{"compound": "ScRhF6", "space_group": "R-3", "method": "r2SCAN shifted to the HSE06 gap", "direct-transition absorption onset at α = 1 × 10⁴ cm⁻¹ [eV]": 4.39, "calculated energy difference ΔE (absorption onset minus band gap) [eV]": 0.07, "direct-transition absorption onset at α = 10 × 10⁴ cm⁻¹ [eV]": 6.79, "direct contribution to the absorption coefficient at 589 nm [per μm]": 0.00, "ideal solar conversion efficiency of a 0.5 micron thick PV cell without phonon-assisted absorption [%]": 0.0}
{"compound": "NaPbBiO3", "space_group": "P2_1/m", "method": "r2SCAN+rVV10 shifted to the HSE06 gap", "direct-transition absorption onset at α = 1 × 10⁴ cm⁻¹ [eV]": 3.20, "calculated energy difference ΔE (absorption onset minus band gap) [eV]": 0.09, "direct-transition absorption onset at α = 10 × 10⁴ cm⁻¹ [eV]": 3.86, "direct contribution to the absorption coefficient at 589 nm [per μm]": 0.00, "ideal solar conversion efficiency of a 0.5 micron thick PV cell without phonon-assisted absorption [%]": 2.5}